{"compound": "SiCl2(CH3)2 + HCl → SiCl3CH3 + CH4 (gas-phase protonolysis)", "method": "ωB97X-D3(BJ)", "R_Si–C (reacting bond in reactant 1) [Å]": 1.85, "Mayer bond index for the Si-C bond that reacts in the first reactant": 1.16, "Hirshfeld atomic charge on silicon in reactant 1 [e]": 0.38, "reacting H-Cl bond distance in reactant 2 [Å]": 1.28, "Mayer bond order in reactant 2 of the H–Cl bond involved in the reaction": 0.99}